Simulation summary

compound, symmetry, theory, result
BaCaMg2Bi4, Imma, r2SCAN meta-GGA, avg. distance from Ca to its 12 NNs 3.765 Å
CaCu4MgP4Sr2, "C2/m, no. 12", r2SCAN meta-GGA, avg. distance from Ca to its 12 NNs 2.963 Å; avg. distance from Mg to its 12 NNs 2.932 Å